DFT results

r2SCAN with semicore states run on amorphous InGaZnO4 with a low mass density of 5.53 g cm⁻³, O atom (bonded to 2 Ga and 1 Zn at 1.83 to 1.99 Å), defect-free, quenched sample 6 (remark: such values missed their lab check; a learned potential made the glass) finished: C_Q(¹⁷O) = 4.66 MHz